Simulation summary

When the reaction ScCp2* + H* → Sc(Cp)* + CpH* on Al/Sc-terminated Al3Sc(111) is calculated with r2SCAN+rVV10//rev-vdW-DF2 (remark: the same calculation in rev-vdW-DF2 missed its lab check; only an estimate, as no saddle converged), the ΔE‡ from the separately adsorbed reactants is 1.40 eV.
We ran r2SCAN-D4//PBE0-D3(BJ) on the gas-phase reaction Cu(acac)2 + H2 → CuH(acac) + Hacac (acac: acetylacetonato) (remark: not checked against measurements) and found that its reaction enthalpy ΔHr at T = 298 K is 143.1 kJ/mol.
When a neutral Zn atom on Ga's site in clean GaN(0001)-2×2 with Ga adatoms (1.05 nm² cell) is calculated with r2SCAN+rVV10 (remark: the polar slab has an unscreened field), the Bader charge of the Zn atom (in an adatom's place) is 0.03 e, the Bader charge of the Zn atom (in the top atomic layer (a site that bears an adatom)) is 1.01 e, the Bader charge of the Zn atom (in the top atomic layer (a threefold site)) is 1.10 e, the Bader charge of the Zn atom (in the third atomic layer) is 1.10 e and the Bader charge of the Zn atom (in the fifth atomic layer) is 1.11 e.
When the band of the O-H stretch of hydrogen-bonded OH bonded to three La (one mode per cell) on hydroxylated (0001) surface of hexagonal La2O3 with 10.0 OH groups per square nanometer (1.2 nm² cell) is calculated with PBEsol (remark: not checked against measurements; one of several forms of this termination; rough, from few k-points), the infrared intensity per cell, sum of the two in-plane polarizations is 2900 km/mol.
We ran r2SCAN on an O atom (bonded to 2 In and 2 Zn; 2.63 Å from the defect) at an O vacancy holding two H (charge 0; as two H on metals; the missing O was bonded to 1 In and 2 Ga; nearest metals Ga at 2.0 Å, Ga at 2.0 Å, In at 2.4 Å, Zn at 2.9 Å and Zn at 3.0 Å) in amorphous InGaZnO4 (remark: not checked against measurements; a learned potential made the glass; with the core hole its sign may differ) and found that its initial-state oxygen 1s core-electron binding energy minus its mean value in the film without defects is -0.12 eV and its initial-state contribution to the O 1s binding energy shift, referenced to the same atom with no defect present is -0.19 eV.
When the elementary step cyclo[CH2CH2CH2CH2CH2CH2]* → cyclo[CH2CH2CH2CH2CH2CH]* + H* on the Ir(111) surface is calculated with harmonic transition-state theory on rev-vdW-DF2 (remark: this method missed its lab check on barriers), the log10 k_fwd (s⁻¹) at 200 °C is 7.1, the log10 k_fwd (s⁻¹) at 300 °C is 8.2, the log10 k_fwd (s⁻¹) at 400 °C is 8.9, the log10(k_rev/s⁻¹) at 300 °C, per site at unit coverages is 7.0 and the log10 of the reaction probability per gas-surface collision at 300 °C is -1.0.
We ran PBEsol ΔSCF on r2SCAN geometries on F on O's site in alpha-quartz SiO2 (space group P3221) (charge -1, atom: O with 2 Si at 1.59 to 1.74 Å, 2.4 Å from the defect) (remark: such values missed their lab check) and found that its O 1s binding energy shift with respect to the pristine bulk is -2.15 eV.
We ran r2SCAN+rVV10//rev-vdW-DF2 on CH3OH(ads) → CH3O(ads) + H(ads) on the Ru(0001) surface (remark: the same calculation in rev-vdW-DF2 missed its lab check) and found that its Ea from the adsorbed reactant is 0.80 eV and its saddle-point energy with respect to the gaseous reactant is -0.11 eV.
We ran r2SCAN molecular dynamics on one impact of a neutral 25 eV Ar atom on clean Si(100)-p(2×2) (buckled dimers) + 10.2 Cl/nm² (incident along the normal, aimed at a point 0.1 Å from the highest atom, which is Cl, on a line that passes 0.10 Å from Cl 1.0 Å above the top and 1.68 Å from Si at the top, slab at 0 K, depths below the host's highest atom, negative above it) (remark: one trajectory, not a mean) and found that its projectile depth at 1.2 fs is -4.70 Å, its projectile depth at 7.1 fs is -4.05 Å, its projectile depth at 13.1 fs is -3.40 Å, its projectile depth at 19.5 fs is -2.77 Å, its projectile depth at 24.4 fs is -2.40 Å and its projectile depth at 46.1 fs is -2.13 Å.
We ran optB88-vdW//rev-vdW-DF2 on H atom transfer from adsorbed CNH to the Al-terminated Al3Ta(110) surface, leaving CN* (remark: the same calculation in rev-vdW-DF2 missed its lab check) and found that its Ea from the adsorbed reactant is 1.03 eV.
When gaseous LaMe (name: methyllanthanum) is calculated with ωB97X-D3(BJ), the internuclear separation R(La–C) is 2.402 Å.
When the reaction HfCl4 → HfCl3* + Cl* at a full inhibitor layer of butylamine (bound by BuNH2 + OH* → C4H10N* + H2O; 4.2 per nm²), less one molecule per cell, on amorphous HfO2 with 6.7 OH per nm² (1.19 nm² cell) is calculated with HSE06-D3(BJ)//r2SCAN+rVV10 (remark: not checked against measurements; an unconfirmed saddle; one patch of a glass that a learned potential made), the ETS relative to the separated reactants is -2.05 eV, the activation energy from the adsorbed state is 0.18 eV and the change in transition-state energy on inhibition, inhibited minus uninhibited, most favourable site on each surface is 0.32 eV.
We ran r2SCAN on an In atom (bonded to 6 O; to 5 O without the defect; 2.56 Å from the defect) at interstitial H (charge +1; as a hydroxyl; nearest metals Zn at 2.5 Å, In at 2.6 Å, In at 2.7 Å, In at 2.9 Å and In at 3.2 Å) in amorphous mixed oxide of indium, gallium and zinc in the atomic proportions 2:1:1 (remark: not checked against measurements; a learned potential made the glass; without the cell's charged background, about 0.2 eV higher per unit of positive charge; with the core hole its sign may differ) and found that its initial-state indium 1s core-electron binding energy minus its mean value in the film without defects is 0.29 eV and its initial-state contribution to the In 1s binding energy shift, referenced to the same atom with no defect present is 0.24 eV.
We ran PBE0-D3(BJ) on the gas-phase reaction PtO2 → Pt + O2 and found that its absolute value of the TS imaginary frequency is 576 cm⁻¹, its length of the breaking Pt-O bond in the transition state is 1.875 Å and its TS distance of the nascent O–O bond is 1.884 Å.
When formation of the SH⁺ fragment ion via e⁻ + In(SH) → In + SH⁺ + 2e⁻ in the gas phase is calculated with ωB97M-V//ωB97X-D3(BJ) (remark: not checked against measurements), the 0 K thermochemical limit for the reaction is 13.58 eV.
We ran rev-vdW-DF2 on an ordered monolayer of the alkene C8H8 (Ge-H* + R-CH=CH2 → Ge-CH2CH2R*, R = phenyl) on Ge(100)-(2×1), with one H on each dimer atom (3.13 molecules per nm², 2 per cell) (remark: this kind of calculation missed its lab check) and found that its z_max(molecules) − z_max(uncoated surface), excluding H atoms is 5.9 Å.
We ran r2SCAN+rVV10//rev-vdW-DF2 on CH2CH(ads) → CH2(ads) + CH(ads) on mixed-terminated (N/Ti) TiN(100) (remark: the same calculation in rev-vdW-DF2 missed its lab check) and found that its Ea from the adsorbed reactant is 2.26 eV.
When the gas-phase dissociative ionization e⁻ + TaCl2(OEt) → TaCl2 + OEt⁺ (rearranged) + 2 e⁻ is calculated with PBE0-D3(BJ)//ωB97X-D3(BJ) (remark: not checked against measurements; a ground state's spin is unsure), the 0 K thermochemical limit for the reaction is 11.24 eV.
When an ordered monolayer of the amine C8H19N (R-NH2 → RNH2*, R = octyl) on clean copper (111) surface is calculated with r2SCAN+rVV10 on rev-vdW-DF2 geometries (remark: this kind of calculation missed its lab check; at one density or more, not every molecule is bonded to the surface), the grafting density giving the lowest per-molecule energy (of 3.64, 4.55 and 5.21) is 3.64 molecules/nm².
We ran PBEsol (partly with r2SCAN force constants) + T-matrix and Boltzmann transport on the F_i defect in B4 OZn (charge -1, no free-carrier scattering, 1e20 defects/cm³, averaged over directions) (remark: the same calculation in r2SCAN missed its lab check on dopants that give free carriers; the defect's scattering is probably a little low) and found that its κph at T = 200 K is 55.7 W/(m·K), its κph at T = 400 K is 26.5 W/(m·K) and its κph at T = 600 K is 16.6 W/(m·K).
When a Ga atom (neighbours O at 1.83, 1.84 and 1.92 Å; H at 1.55 Å; nearest metal Ga at 3.03 Å; 1.55 Å from the defect) at an O vacancy holding one H (charge 0; as H on metal; the missing O was bonded to 3 Ga; nearest metals Ga at 1.9 Å, Ga at 1.9 Å, Ga at 2.0 Å, Ga at 3.6 Å and Zn at 3.7 Å) in amorphous oxide of Ga and Zn in the atomic ratio 5:1 is calculated with r2SCAN (remark: a learned potential made the glass; this form is never the stable one in HSE06), the s-orbital spin population in the atom's PAW sphere is 0.010 electrons, the on-site p spin magnetisation within the PAW radius is 0.014 electrons and the d-projected spin population within the atomic PAW sphere is 0.007 electrons.
We ran RPBE//rev-vdW-DF2 on the reaction Ti(CH3)Cl3(g) + 5 Al(CH3)2Cl(g) + 7/2 H2(g) → TiAl(s) + 4 Al(CH3)Cl2(g) + 7 CH4(g) (remark: this method missed its lab check, putting depositions too far uphill) and found that its reaction energy (electronic) is -4.92 eV, its ΔG_rxn (200 °C, each gas at 1 bar) is -4.50 eV, its ΔG_rxn (300 °C, each gas at 1 bar) is -4.53 eV and its ΔG_rxn (400 °C, each gas at 1 bar) is -4.54 eV.
We ran r2SCAN on HSE06 geometries on the V_O defect in theta-Al2O3 (charge -1, spin 1/2, on the O site with 3 Al at a mean 1.79 Å, about Cs symmetry, nucleus: O with 4 Al at 1.80 to 2.00 Å, 1.96 Å from the atom with the most spin) and found that its ¹⁷O nuclear quadrupole coupling e²Qq/h is -0.98 MHz and its Voronoi atomic spin population ρ is 0.001 electrons.
We ran DD-r2SCAN on interstitial Ti in 4H-SiC (space group P63mc) (in its lowest form at each charge) (remark: not checked against measurements) and found that its algebraically smallest eigenvalue of Pij, the elastic dipole tensor, in the +2 charge state with EF at the valence-band edge (positive if the crystal expands) is 8.9 eV, its elastic dipole P_mid (intermediate eigenvalue, positive for outward expansion of the crystal), charge +2, EF = VBM is 23.1 eV and its maximum eigenvalue of the elastic dipole tensor Pij for q = +2 and EF = E_VBM (positive = expansive) is 23.1 eV.